First-principles data

| Crystal | Space group | Theory | Density of states N(E) averaged over approximately E$_{F}$ ± 0.2 eV [states/eV per atom] |
|---|---|---|---|
| V3Ta5 | P4/mmm | PBEsol+SOC | 1.621 |